Formula	System	Theory	Remark	Result
bare Cu(111)	ordered monolayer of the phosphonic acid C12H27O3P (R-PO(OH)2 → RPO3* + H2, R = dodecyl)	rev-vdW-DF2	this kind of calculation missed its lab check; at one density or more, includes a rearrangement of the surface; at one density or more, without spin, though the layer may be magnetic	optimal packing density among 3.64, 4.55 and 5.21 (lowest energy per molecule) 4.55 molecules/nm²
bare Mo(110)	ordered monolayer of the amine C4H11N (R-NH2 → RNH2*, R = butyl)	optB88-vdW on rev-vdW-DF2 geometries	this kind of calculation missed its lab check	optimal packing density among 3.58, 4.09 and 4.77 (lowest energy per molecule) 3.58 molecules/nm²